DFT results

Compound & Space group & Case & Theory & Lowest optical-branch frequency at the BZ center (negative for an imaginary mode) [cm⁻¹] \\
\hline
Cu$_{2}$ZnSiSe$_{2}$Te$_{2}$ & Fmm2 & [001] axis strained by +2%, remaining dimensions unchanged & DFT-r2SCAN & 59.04 \\
zinc aluminum silicide (ZnAl$_{4}$Si) & I4$_{1}$/amd & - & DFT-PBEsol & 107.2 \\
Cd4HgSeTe4 & I-4m2 & - & DFT-HSE06 & 24.70 \\
LaCuS2 & Pmma & - & vdW-DF2 & 21.80 \\